First-principles data

We ran r2SCAN ΔSCF on r2SCAN+rVV10 geometries on a surface Ge atom (bonded to H and 2 Ge, and to C of the adsorbate; 0.1 Å above the adsorbate-free surface's top heavy atom) beside reacted InMe3 (split into C2H6In (on Ge) and CH3 (on Ge)) on germanium (100) surface in the 2×1 reconstruction with one hydrogen atom bonded to each dimer atom (coverage 0.78 per nm²) (remark: its lab check passed, but had no case like this; a 3p hole stands in for the 3d one; other products may be lower) and found that its Ge 3d5/2 binding energy (referenced to the vacuum level of the adsorbate-free surface, calibrated to one measured line) is 34.10 eV, its Ge 3d5/2 binding energy shift relative to the substrate peak is 0.44 eV, its initial-state component of the Ge 3d5/2 binding energy shift with respect to the substrate line is 0.05 eV and its screening component of the substrate-referenced germanium 3d5/2 binding-energy shift is 0.39 eV. We ran r2SCAN ΔSCF on r2SCAN+rVV10 geometries on a Ge atom (in C8H24GeO2SbSi2; bonded to 2 O and Sb, and to O of the surface) of the adsorbed product of the step O-Ge(OMe)3* + Sb(SiMe3)3 → O-Ge(OMe)2(Sb(SiMe3)2)* + SiMe3(OMe) (earlier: Ge(OMe)4 binds at O-H and loses OMe as MeOH) on α-cristobalite SiO2(101) with 4.9 single silanols per nm² (coverage 0.61 per nm²) (remark: its lab check passed, but had no case like this; a 3p hole stands in for the 3d one; the product may have lower forms; less sure, as electrons probably drifted into a level that the hole pulls down) and found that its Ge 3d5/2 binding energy (referenced to the vacuum level of the adsorbate-free surface, calibrated to one measured line) is 36.98 eV. When a surface Ge atom (bonded to H and 2 Si, and to C of the adsorbate; 1.4 Å below the adsorbate-free surface's top heavy atom) beside reacted C2H4 (inserted into a surface Ge-Si bond) on OH/H-terminated Si0.5Ge0.5(100) (OH on Si and H on Ge of each dimer, alternating sides along the row) (coverage 0.82 per nm²) is calculated with r2SCAN ΔSCF on r2SCAN+rVV10 geometries (remark: one random arrangement of the alloy; a 3p hole stands in for the 3d one; other products may be lower), the Ge 3d5/2 binding energy (referenced to the vacuum level of the adsorbate-free surface, calibrated to one measured line) is 33.74 eV, the Ge 3d5/2 binding energy shift relative to the substrate peak is 0.42 eV, the initial-state component of the Ge 3d5/2 binding energy shift with respect to the substrate line is 0.01 eV and the screening component of the substrate-referenced germanium 3d5/2 binding-energy shift is 0.41 eV. We ran RPBE ΔSCF on r2SCAN+rVV10 geometries on a Ge atom (bonded to 4 N) of intact adsorbed Ge(NMe2)4 on clean Cu(111) (coverage 1.14 per nm²) (remark: its lab check passed, but had no case like this; a 3p hole stands in for the 3d one; the hole is probably overscreened in this small cell) and found that its EB(Ge 3d5/2) (EF = 0, calibrated to one experimental line) is 31.79 eV.